Calculated properties

[rev-vdW-DF2] the reaction H2O* → OH* + H* on Ru(0001) precovered with 1.3 hfac per nm², 1.59 nm² cell, hfac: hexafluoroacetylacetonate (remark: this method missed its lab check on clean surfaces' barriers; the barrier may be too high, as the path starts above the reactants' lowest state; any barrier to entering the layer is left out): energy of the transition state relative to the gas-phase reactant = 0.17 eV
[r2SCAN+rVV10//rev-vdW-DF2] the reaction IrF6* → IrF5* + F* on Ir(211) precovered with 7.3 NH per nm², 1.09 nm² cell (remark: the same calculation in rev-vdW-DF2 missed its lab check on clean surfaces' barriers; the layer rearranges into a higher form than its reference, and a lower one may exist): energy of the transition state relative to the gas-phase reactant = -3.03 eV
[RPBE//rev-vdW-DF2] reaction Co(CH2CHCH2)(CO)3* → Co(CH2CHCH2)(CO)2* + CO* on Si-terminated CoSi2(111) whose surface already holds 6.1 CH2CHCH2 per nm², 1.49 nm² cell (remark: the surface itself rearranges; a lower path may have been missed): energy of the transition state relative to the gas-phase reactant = 1.30 eV
[rev-vdW-DF2] bond scission of adsorbed Al(CH3)I2 that gives Al(CH3)I* and I* on molybdenum (110) (remark: this method missed its lab check): energy of the transition state relative to the gas-phase reactant = -4.00 eV